Calculated properties

Wadsley–Roth Nb9VO25, electrons in the conduction band; r2SCAN + SOC; Seebeck coefficient at 300 K (doping 1e+18 per cm³) -590 μV/K; Seebeck coefficient at 300 K (doping 1e+19 per cm³) -392 μV/K; Seebeck coefficient at 300 K (doping 1e+20 per cm³) -190 μV/K; Seebeck coefficient at 300 K (doping 1e+21 per cm³) -23 μV/K
orthorhombic SiS2, hole transport; HSE06 + SOC; Seebeck coefficient at 300 K (doping 1e+18 per cm³) 636 μV/K; Seebeck coefficient at 300 K (doping 1e+19 per cm³) 438 μV/K; Seebeck coefficient at 300 K (doping 1e+20 per cm³) 244 μV/K; Seebeck coefficient at 300 K (doping 1e+21 per cm³) 76 μV/K
HfV2O7 (space group Pa-3), holes; HSE06 + SOC (remark: The holes are so heavy that they may hop rather than move in bands, which the calculation assumes); Seebeck coefficient at 300 K (doping 1e+18 per cm³) 776 μV/K; Seebeck coefficient at 300 K (doping 1e+19 per cm³) 577 μV/K; Seebeck coefficient at 300 K (doping 1e+20 per cm³) 379 μV/K; Seebeck coefficient at 300 K (doping 1e+21 per cm³) 179 μV/K
Ba2Ag2AsP (space group P-6m2), electrons in the conduction band; HSE06 + SOC; Seebeck coefficient at 300 K (doping 1e+18 per cm³) -553 μV/K; Seebeck coefficient at 300 K (doping 1e+19 per cm³) -358 μV/K; Seebeck coefficient at 300 K (doping 1e+20 per cm³) -186 μV/K; Seebeck coefficient at 300 K (doping 1e+21 per cm³) -64 μV/K
In2TeS2 (space group I41md), electrons in the conduction band; HSE06 + SOC; Seebeck coefficient at 300 K (doping 1e+18 per cm³) -318 μV/K; Seebeck coefficient at 300 K (doping 1e+19 per cm³) -138 μV/K; Seebeck coefficient at 300 K (doping 1e+20 per cm³) -37 μV/K
SrZnSi (space group P63/mmc), electrons in the conduction band; HSE06 + SOC; Seebeck coefficient at 300 K (doping 1e+18 per cm³) -10 μV/K; Seebeck coefficient at 300 K (doping 1e+19 per cm³) -11 μV/K; Seebeck coefficient at 300 K (doping 1e+20 per cm³) -17 μV/K; Seebeck coefficient at 300 K (doping 1e+21 per cm³) -28 μV/K
Rb2SeCl6 (space group Fm-3m), electrons in the conduction band; HSE06 + SOC; Seebeck coefficient at 300 K (doping 1e+18 per cm³) -530 μV/K; Seebeck coefficient at 300 K (doping 1e+19 per cm³) -334 μV/K; Seebeck coefficient at 300 K (doping 1e+20 per cm³) -152 μV/K; Seebeck coefficient at 300 K (doping 1e+21 per cm³) -41 μV/K
InGa7N8 (space group Cm), electrons in the conduction band; r2SCAN + SOC; Seebeck coefficient at 300 K (doping 1e+18 per cm³) -265 μV/K; Seebeck coefficient at 300 K (doping 1e+19 per cm³) -101 μV/K; Seebeck coefficient at 300 K (doping 1e+20 per cm³) -27 μV/K
ZnP (space group Pbca), electrons in the conduction band; HSE06 + SOC; Seebeck coefficient at 300 K (doping 1e+18 per cm³) -528 μV/K; Seebeck coefficient at 300 K (doping 1e+19 per cm³) -333 μV/K; Seebeck coefficient at 300 K (doping 1e+20 per cm³) -153 μV/K; Seebeck coefficient at 300 K (doping 1e+21 per cm³) -40 μV/K
IrBr3 (space group C2/m), electrons; HSE06 + SOC; Seebeck coefficient at 300 K (doping 1e+18 per cm³) -666 μV/K; Seebeck coefficient at 300 K (doping 1e+19 per cm³) -469 μV/K; Seebeck coefficient at 300 K (doping 1e+20 per cm³) -280 μV/K; Seebeck coefficient at 300 K (doping 1e+21 per cm³) -125 μV/K
CsSmS2 (space group P63/mmc), electrons in the conduction band; r2SCAN + SOC; Seebeck coefficient at 300 K (doping 1e+18 per cm³) -522 μV/K; Seebeck coefficient at 300 K (doping 1e+19 per cm³) -325 μV/K; Seebeck coefficient at 300 K (doping 1e+20 per cm³) -146 μV/K; Seebeck coefficient at 300 K (doping 1e+21 per cm³) -35 μV/K
Ba2MgTeO6 (space group Fm-3m), holes; HSE06 + SOC; Seebeck coefficient at 300 K (doping 1e+18 per cm³) 736 μV/K; Seebeck coefficient at 300 K (doping 1e+19 per cm³) 538 μV/K; Seebeck coefficient at 300 K (doping 1e+20 per cm³) 342 μV/K; Seebeck coefficient at 300 K (doping 1e+21 per cm³) 156 μV/K